crystal; space group; system; theory; remark; result; observed
InAl3As2Sb2; Cm; -; r2SCAN meta-GGA; -; bulk modulus K 60 GPa; -
CsNa2TaS4 (100); I-42m; 7.2 Å thick layer; HSE06 hybrid DFT; -; "average nearest-neighbor distance ⟨dNN⟩ 2.526 Å; slab thickness d between the centres of the outermost atoms 6.364 Å; smallest interatomic separation 2.239 Å"; -
NaCuZrTe3 (100); Pnma; 7.4 Å thick layer; r2SCAN meta-GGA; -; electron affinity (EA) 3.52 eV; -
LaIrAl; P-62m; -; TM; -; density of states within about 0.2 eV of the Fermi energy 0.737 states/eV per atom; -
Cd5Se2Te3; Imm2; -; PBEsol+D3(BJ); doubtful: it includes the strain energy of another functional's geometry; formation enthalpy -0.31 eV atom⁻¹; -
Mg2ScNbO6; R3; O-site Cl (site 1 of 2), 1/24 substitution; MS0; -; "total spin magnetic moment of the cell 1 μB; largest on-site spin moment 0.714 μB"; -
HfS3; P2_1/m; Hf-site Zr, 1/12 substitution; HSE06+D3(BJ); -; "computed widest band gap in the vicinity of the Fermi level 1.969 eV; computed gap between the highest occupied and lowest unoccupied levels 1.969 eV"; undoped HfS3 (ZrSe3 type, P21/m): optical gap = 2.8 eV (optical absorption)
AgCuAu2Sn2 (010); Cmme; 6.6 Å thick layer; DFT (PBEsol); -; surface energy σ 0.74 J m⁻²; -
Sc2Ga2Al; P4/mbm; -; HSE06 hybrid DFT; -; density of states within about 0.4 eV of the Fermi energy 0.380 states/eV per atom; -
TiTaNb3; P-1; neutral Ti antisite on the Nb site (next to 4 Nb, 2 Ta and 2 Ti), supercell size: 30 atoms; HSE06 hybrid DFT; -; density of states within about 0.4 eV of the Fermi energy 1.119 states/eV per atom; -
La6CO5; C2/m; neutral H interstitial, 36-atom cell, from the pure elements; HSE06 hybrid DFT; doubtful: it includes the strain energy of another functional's geometry; formation enthalpy -0.16 eV; -
ZnHg7Se4Te4; P3m1; -; PET-OMAD-S+D3(BJ) (machine-learned potential); -; "maximum zone-centre vibrational frequency of the computational cell 190.4 cm-1; ΔH_mix relative to Zn2SeTe (P3m1) and Hg2SeTe (P3m1) 7.201 meV/atom"; -